First-principles data

Within CCSD(T)//ωB97X-D3(BJ), the gas-phase dissociative electron attachment e⁻ + BH2(SiH3) → BH(SiH3)⁻ + H (remark: not checked against measurements) is found to have a thermodynamic energy threshold E_thr at 0 K of 3.29 eV. the gas-phase dissociative electron attachment e⁻ + SiH2(PH3) → SiH(PH3) + H⁻ was studied in CCSD(T)//ωB97X-D3(BJ) (remark: not checked against measurements), where its thermodynamic energy threshold E_thr at 0 K equals 2.48 eV. the dissociative attachment process e + MoO2Cl → Cl⁻ + MoO2 in the gas phase was studied in r2SCAN-D4//ωB97X-D3(BJ) (remark: not checked against measurements), where its thermodynamic energy threshold E_thr at 0 K equals 1.06 eV. Within ωB97M-V//ωB97X-D3(BJ), the gas-phase dissociative electron attachment e⁻ + PH2(OMe) → PH(OMe)⁻ + H (remark: not checked against measurements) is found to have a thermodynamic energy threshold E_thr at 0 K of 2.48 eV. the gas-phase dissociative ionization e⁻ + WO2Me2 → W(O)Me2 + O⁺ + 2 e⁻ was studied in CCSD(T)//ωB97X-D3(BJ) (remark: not checked against measurements; a large triples correction; a ground state's spin is unsure), where its thermodynamic energy threshold E_thr at 0 K equals 21.25 eV. Within ωB97M-V//ωB97X-D3(BJ), F⁻ formation from gaseous CuF(NH2) by electron-induced ion-pair dissociation, leaving Cu(NH2)⁺ (remark: not checked against measurements; the double hybrid and the other functionals disagree) is found to have a thermodynamic energy threshold E_thr at 0 K of 8.76 eV. Within B2GP-PLYP-D3(BJ)//ωB97X-D3(BJ), Br⁻ formation from gaseous MoClBr by electron-induced ion-pair dissociation, leaving MoCl⁺ (remark: not checked against measurements) is found to have a thermodynamic energy threshold E_thr at 0 K of 8.19 eV. the gas-phase ion-pair formation e⁻ + C2F → CF⁺ + C⁻ + e⁻ (parent molecule: fluoroethynyl radical) was studied in r2SCAN-D4//ωB97X-D3(BJ) (remark: not checked against measurements), where its thermodynamic energy threshold E_thr at 0 K equals 13.39 eV. Within ωB97M-V//ωB97X-D3(BJ), the gas-phase dissociative ionization e⁻ + RuBr2(CO) → RuBr2 + CO⁺ + 2 e⁻ (remark: not checked against measurements) is found to have a thermodynamic energy threshold E_thr at 0 K of 15.43 eV. Within r2SCAN-D4//ωB97X-D3(BJ), the gas-phase dissociative ionization e⁻ + InHMeCl → InHCl + CH3⁺ + 2 e⁻ (remark: not checked against measurements) is found to have a thermodynamic energy threshold E_thr at 0 K of 12.56 eV. the gas-phase dissociative electron attachment e⁻ + YMe2 → YMe + CH3⁻ was studied in B2GP-PLYP-D3(BJ)//ωB97X-D3(BJ) (remark: not checked against measurements), where its thermodynamic energy threshold E_thr at 0 K equals 2.37 eV. Within ωB97M-V//ωB97X-D3(BJ), the gas-phase dissociative electron attachment e⁻ + GeH3Et → GeH3 + C2H5⁻ (remark: not checked against measurements) is found to have a thermodynamic energy threshold E_thr at 0 K of 3.38 eV. Within B2GP-PLYP-D3(BJ)//ωB97X-D3(BJ), the gas-phase dissociative electron attachment e⁻ + MgCp(NHMe) → MgCp + NHMe⁻ (remark: not checked against measurements) is found to have a thermodynamic energy threshold E_thr at 0 K of 2.78 eV. Within ωB97M-V//ωB97X-D3(BJ), the gas-phase dissociative ionization e⁻ + SbH2Ph → SbHPh⁺ + H + 2 e⁻ (remark: not checked against measurements) is found to have a thermodynamic energy threshold E_thr at 0 K of 10.15 eV. Within PBE0-D3(BJ)//ωB97X-D3(BJ), the gas-phase dissociative electron attachment e⁻ + SiF(NH2) → Si(NH2)⁻ + F (remark: not checked against measurements; a ground state's spin is unsure) is found to have a thermodynamic energy threshold E_thr at 0 K of 6.01 eV. Within PBE0-D3(BJ)//ωB97X-D3(BJ), the polar dissociation of an isolated GeH(NH2) molecule to GeH⁺ and NH2⁻ by electron impact (remark: not checked against measurements) is found to have a thermodynamic energy threshold E_thr at 0 K of 10.99 eV. O⁻ formation from gaseous SnOF2 by electron-induced ion-pair dissociation, leaving SnF2⁺ was studied in ωB97M-V//ωB97X-D3(BJ) (remark: not checked against measurements; unsure, as CCSD(T) disagrees), where its thermodynamic energy threshold E_thr at 0 K equals 11.39 eV. the gas-phase dissociative electron attachment e⁻ + BH(OMe)2 → B(OMe)2⁻ + H was studied in r2SCAN-D4//ωB97X-D3(BJ) (remark: not checked against measurements), where its thermodynamic energy threshold E_thr at 0 K equals 4.06 eV. H⁻ formation from gaseous TeH(NCO) by electron-induced ion-pair dissociation, leaving Te(NCO)⁺ was studied in r2SCAN-D4//ωB97X-D3(BJ) (remark: not checked against measurements), where its thermodynamic energy threshold E_thr at 0 K equals 10.46 eV. Within B2GP-PLYP-D3(BJ)//ωB97X-D3(BJ), the gas-phase dissociative electron attachment e⁻ + GeHMeCl2 → GeHCl2⁻ + CH3 (remark: not checked against measurements) is found to have a thermodynamic energy threshold E_thr at 0 K of 0.38 eV. the gas-phase dissociative electron attachment e⁻ + Al(allyl) → Al + allyl⁻ was studied in PBE0-D3(BJ)//ωB97X-D3(BJ) (remark: not checked against measurements), where its thermodynamic energy threshold E_thr at 0 K equals 2.22 eV. F⁻ formation from gaseous MoOF3 by electron-induced ion-pair dissociation, leaving MoOF2⁺ was studied in ωB97M-V//ωB97X-D3(BJ) (remark: not checked against measurements), where its thermodynamic energy threshold E_thr at 0 K equals 10.88 eV. Within ωB97M-V//ωB97X-D3(BJ), the gas-phase ion-pair formation e⁻ + Al(MeCp)Me2 → Al(MeCp)Me⁺ + CH3⁻ + e⁻ (remark: not checked against measurements) is found to have a thermodynamic energy threshold E_thr at 0 K of 8.16 eV. the gas-phase dissociative electron attachment e⁻ + ZrH(NHMe)3 → ZrH(NHMe)2⁻ + NHMe was studied in PBE0-D3(BJ)//ωB97X-D3(BJ) (remark: not checked against measurements), where its thermodynamic energy threshold E_thr at 0 K equals 3.80 eV.